First-principles data

Compound	Symmetry	System	Theory	Remark	Formation energy change ΔE_form at the VBM for defect charge +1 and a -1.5% hydrostatic change in cell volume [meV]	Formation energy change ΔE_form at the VBM for defect charge +1 and a +1.5% hydrostatic change in cell volume [meV]	Change in defect formation energy at -2% biaxial strain in the (001) plane for charge state +1, with the Fermi level at the VBM [meV]	Change in defect formation energy at +2% biaxial strain in the (001) plane for charge state +1, with the Fermi level at the VBM [meV]	Change in defect formation energy at -1% strain under uniaxial stress along [100] for charge state +1, most favorable orientation, Fermi level at the VBM [meV]	Change in defect formation energy at +1% strain under uniaxial stress along [100] for charge state +1, most favorable orientation, Fermi level at the VBM [meV]
quartz (silica)	P3221	Ga_Si–H_i center, charge-state-specific ground-state geometry	HSE06	the supercell may bias an open shell's anisotropy; not checked against measurements	27	-23	65	-81	-2	-23